Calculated properties

r2SCAN+rVV10 gives Ta_5 on unpassivated Si(100) p(2×2) (buckled-dimer reconstruction) (lowest heaped or upright form) (remark: an atom lies within the surface) a shortest Ta-Ta bond length in the cluster of 2.56 Å, a shortest interatomic distance to Si in the surface of 2.51 Å, a Q_Bader of the cluster of 2.94 e, a net Hirshfeld spin moment of the cluster of 0.4 Bohr magnetons and an E_adh, frozen free-cluster reference (positive = bound) of 15.55 eV.